{"compound": "IrCp(cod)/H2O thermal ALD process for Ir on Ir(111)", "system": "doses: 10 Pa for 2 s then 100 Pa for 10 s, with 5 s purges, cod: 1,5-cyclooctadiene", "method": "a mean-field microkinetic model on optB88-vdW//rev-vdW-DF2 (worse than guessing on published processes)", "remark": "this model missed its lab check; the model has no sink for the precursor's carbon, so any that stays limits growth; no growth of Ir, with solid C favoured; that may be false, as this functional puts deposition too far uphill", "net Ir growth per cycle (100 °C) [atoms/nm²]": 0.00, "net Ir growth per cycle (200 °C) [atoms/nm²]": 0.00, "net Ir growth per cycle (300 °C) [atoms/nm²]": 0.00, "net Ir growth per cycle (400 °C) [atoms/nm²]": 0.00}
{"compound": "Ir(CH2CHCH2)3–purge–SiCl4–purge–H2–purge sequence for thermal ALD of IrSi on the Si-terminated IrSi(011) substrate (lattice constants b < a < c)", "system": "doses: 10 Pa for 2 s then 100 Pa for 10 s then 100 Pa for 10 s, with 5 s purges", "method": "a mean-field microkinetic model on optB88-vdW//rev-vdW-DF2 (worse than guessing on published processes)", "remark": "this model missed its lab check; growth from the precursor alone may be false; the model has no sink for the precursor's carbon, so any that stays limits growth; no growth of IrSi, with solid C favoured; that may be false, as this functional puts deposition too far uphill", "net Ir growth per cycle (100 °C) [atoms/nm²]": 0.00, "net Si growth per cycle (100 °C) [atoms/nm²]": 0.00}